Calculated properties

formula, space group, system, method, remark, result
corundum (Al2O3), -, "interstitial gold atom, net magnetization 0 μB (q = +5), 1 μB (q = +4)", DD-r²SCAN, the same atoms are lower as another defect; one charge is never the lowest (negative U); an unsure charge correction, mass-weighted displacement ΔQ between the charge states (+5/+4) 1.59 amu^½ Å; largest displacement of an atom between the charge states (+5/+4) 0.19 Å
zinc-blende SiGe, F-43m, "interstitial Ge, an ordered alloy, net spin 0 μB at charge +2 and 1 μB at charge +1", hybrid DFT (HSE06), one charge is never the lowest (negative U), mass-weighted displacement ΔQ between the charge states (+2/+1) 1.77 amu^½ Å; largest displacement of an atom between the charge states (+2/+1) 0.08 Å
beta-Ga2O3, -, "substitutional nitrogen on the oxygen site, oxygen site having 3 gallium neighbours, mean distance 1.87 Å, excess of spin-up over spin-down worth 1 μB at charge +2 and 0 μB at charge +1, charge +2 relaxed to a metastable form", hybrid DFT (HSE06), one charge would lose its carrier to a band, mass-weighted displacement ΔQ between the charge states (+2/+1) 2.77 amu^½ Å; largest displacement of an atom between the charge states (+2/+1) 0.20 Å
α-quartz SiO2, P3221, "substitutional zinc on the silicon site, net magnetization 0 μB (q = 0), 1 μB (q = -1)", hybrid DFT (HSE06), -, mass-weighted displacement ΔQ between the charge states (0/-1) 11.93 amu^½ Å; largest displacement of an atom between the charge states (0/-1) 1.21 Å
β-Si3N4, -, "substitutional rhenium on the silicon site, net magnetization 1 μB (q = -4), 2 μB (q = -5), metastable geometry for q = -4", DD-r²SCAN, one charge is never the lowest (negative U); a lower electronic state was found; an unsure charge correction, mass-weighted displacement ΔQ between the charge states (-4/-5) 1.29 amu^½ Å; largest displacement of an atom between the charge states (-4/-5) 0.08 Å
monoclinic HfO2, -, "native hafnium interstitial, net magnetization 0 μB (q = +4), 1 μB (q = +3)", DD-r²SCAN, an unsure charge correction, mass-weighted displacement ΔQ between the charge states (+4/+3) 1.94 amu^½ Å; largest displacement of an atom between the charge states (+4/+3) 0.09 Å
monoclinic ZrO2, P21/c, "Rh on Zr's site, net spin 1 μB at charge -4 and 0 μB at charge -5, in a metastable form at charge -4", HISS, one charge is never the lowest (negative U); it has rearranged away from the named sites, mass-weighted displacement ΔQ between the charge states (-4/-5) 7.51 amu^½ Å; largest displacement of an atom between the charge states (-4/-5) 0.71 Å
4H-SiC, -, "interstitial cobalt atom, net magnetization 2 μB (q = +1), 1 μB (q = 0), metastable geometry for q = 0", DFT (r2SCAN), one charge is never the lowest (negative U), mass-weighted displacement ΔQ between the charge states (+1/0) 6.07 amu^½ Å; largest displacement of an atom between the charge states (+1/0) 0.75 Å
diamond cubic Si, Fd-3m, "Se on Si's site next to interstitial O, net spin 1 μB at charge +1 and 0 μB at charge 0", hybrid DFT (HSE06), -, mass-weighted displacement ΔQ between the charge states (+1/0) 0.48 amu^½ Å; largest displacement of an atom between the charge states (+1/0) 0.03 Å
wurtzite AlN, -, "aluminum monovacancy, net magnetization 3 μB (q = 0), 2 μB (q = -1)", DD-r²SCAN, -, mass-weighted displacement ΔQ between the charge states (0/-1) 1.19 amu^½ Å; largest displacement of an atom between the charge states (0/-1) 0.11 Å
wurtzite GaN, -, "substitutional niobium on the gallium site, net magnetization 0 μB (q = +2), 1 μB (q = +1)", DFT (r2SCAN), -, mass-weighted displacement ΔQ between the charge states (+2/+1) 1.39 amu^½ Å; largest displacement of an atom between the charge states (+2/+1) 0.10 Å
diamond-cubic Ge, Fd-3m, "substitutional sulfur impurity, net magnetization 0 μB (q = +2), 1 μB (q = +1)", DFT (r2SCAN), -, mass-weighted displacement ΔQ between the charge states (+2/+1) 0.63 amu^½ Å; largest displacement of an atom between the charge states (+2/+1) 0.01 Å
bixbyite In2O3, Ia-3, "Ni on In's site, on the In site with 6 O neighbours at a mean 2.18 Å, net spin 0 μB at charge +1 and 1 μB at charge 0", DFT (r2SCAN), -, mass-weighted displacement ΔQ between the charge states (+1/0) 2.03 amu^½ Å; largest displacement of an atom between the charge states (+1/0) 0.23 Å
zinc blende InP, F-43m, "substitutional gallium on the phosphorus site, net magnetization 2 μB (q = 0), 1 μB (q = -1)", DFT (r2SCAN), the spin is unsure, mass-weighted displacement ΔQ between the charge states (0/-1) 3.25 amu^½ Å; largest displacement of an atom between the charge states (0/-1) 0.15 Å
InGaZnO4, P2/m, "vacancy of In, with its cations ordered, on the In site with 6 O neighbours at a mean 2.19 Å, net spin 1 μB at charge -2 and 0 μB at charge -3", DFT (r2SCAN), -, mass-weighted displacement ΔQ between the charge states (-2/-3) 0.96 amu^½ Å; largest displacement of an atom between the charge states (-2/-3) 0.04 Å
near-interface V_Ge in a SiO2/Si0.75Ge0.25(001) stack (Si0.75Ge0.25 strained to the Si lattice), -, "distance into Si0.75Ge0.25 from interface 1: 0.5 Å, first coordination shell of 1 Ge and 3 Si", hybrid DFT (HSE06), one site in one model; one charge is only metastable; includes a wider rearrangement of the stack; a lower state of another sort isn't counted; this method missed its lab check; includes rebonding, mass-weighted displacement ΔQ between the charge states (-1/-2) 18.4 amu^½ Å